First-principles data

[DFT (r2SCAN)] GaN (gallium mononitride), B_Ga-Nᵢ complex, charge +2, Cs symmetry, local vibrational mode: the 9th highest of 11, in a phonon gap: angle of the motion from the c axis (for the defect's N) = 9 degrees
[DFT (r2SCAN)] rutile SnO2 (P42/mnm), Ga on Sn's site next to N on O's site, charge +4, C1 symmetry, local vibrational mode: the 4th highest of 4 found about its light atoms, in a phonon gap: angle of the motion from the c axis (for the defect's N) = 77 degrees